- Ga₇N₂P₅ (I4̄m2): DFT (PBEsol) hole mass (harmonic mean over directions) 0.170 m_e, median energy of the optical transitions 4.605 eV
- Fe₃Al₂Si (iron aluminum silicide) (P3̄m1), -1% biaxial strain in the (0001) plane: SevenNet-l3i5 (machine-learned potential) energy relative to the unstrained cell 3.439 meV/atom, mean in-plane stress, positive in tension -4.911 GPa
- ordered CuGa₀.₅Al₀.₅S₂ (I4̄): DFT (PBEsol) electron effective mass 0.18 m_e
- intermetallic WNi₂ (I4/mmm): hybrid DFT (HSE06) lowest optical phonon at the zone centre (negative if imaginary) 141.8 cm⁻¹
- BaCaCdSb₂ (barium calcium cadmium antimonide) (Cmc2₁): PBEsol+D3 hole mass (harmonic mean over directions) 0.182 m_e
- Fe6NiPtN2 (P4/mmm), P4/mmm order with 33% unlike pairs: DFT (PBEsol) magnetic moment 1.5 μB/atom
- Ta4MoSSe9 (R3m), +1.2% biaxial strain in the (0001) plane: r²SCAN+rVV10 lattice constant a 3.454 Å, lattice constant c 95.89 Å, density 7.859 g/cm³, mean distance to the nearest neighbour 2.574 Å, shortest distance from S to its first shell of neighbours 2.485 Å, longest distance from S to its first shell of neighbours 2.485 Å
- Na₂YLaO₄ (sodium yttrium lanthanum oxide) (P2/m): DFT (PBEsol) calculated band gap 3.8 eV
- CdHg2S2Se (Cmc21): DFT (PBEsol) formation energy -0.3 eV/atom
- Cs₄Ag₂PBi (Amm2): DFT (PBEsol) calculated smallest direct gap 1.031 eV
- FePSe4 (C2/m): r²SCAN-L magnetic moment 0.2 μB/atom
- Mn2Pd5Cu (I4/mmm): MACE-MPA-0 (machine-learned potential) bulk modulus 141 GPa
- ordered In₀.₅Ga₀.₅N (P3̄m1): DFT (LDA) electron effective mass 0.10 m_e
- PbAgAsS4 (I-4): DFT (r2SCAN) formation energy -0.2 eV/atom
- Yb₄Sb₂O (I4/mmm): DFT (r2SCAN) (remark: 4f levels left out) hole mass (harmonic mean over directions) 0.227 m_e, median energy of the optical transitions 3.979 eV
- intermetallic W₃Ru₄Ti (I4/mmm), on the lattice of Nb3Ru4Ti: DFT (r2SCAN) elastic constant C33 317.0 GPa, elastic constant C44 91.09 GPa, Poisson's ratio (Hill average) 0.348, longitudinal speed of sound in a polycrystal 5.080 km/s, transverse speed of sound in a polycrystal 2.452 km/s, elastic Debye temperature 329.5 K
- Sr₃VN₃ (strontium vanadium nitride) (Cmcm): DFT (PBEsol) volume 18 Å³/atom
- intermetallic RuNi₃Pt₂ (P3m1): BLYP magnetic moment 0.3 μB/atom
- Li₂MoF₆ (lithium molybdenum fluoride) (P312), -1.5% biaxial strain in the (0001) plane, other dimensions held: HLE17 magnetic moment 0.2 μB/atom
- intermetallic Fe₅Al (C2/m), no spin: DFT (r2SCAN) volume 11 Å³/atom
- PdNb₂S₆ (palladium niobium sulfide), freestanding sheet: rev-vdW-DF2 density of states within about 0.2 eV of the Fermi level 0.166 states/eV per atom
- Cs₂CuNiCl₆ (cesium copper nickel chloride) (P3̄m1), on the lattice of Rb2CuNiCl6: DFT (r2SCAN) (remark: doubtful) magnetic moment 0.3 μB/atom
- intermetallic TaRuCoNi (Pmmm): DFT (r2SCAN) density of states within about 0.2 eV of the Fermi level 0.505 states/eV per atom, mean Fermi velocity 4.365 10⁵ m/s, spin polarisation near the Fermi level -45.03 %, largest spin moment on one atom 1.480 μB
- RuTeSe (P2/m): DFT (PBEsol) volume 20 Å³/atom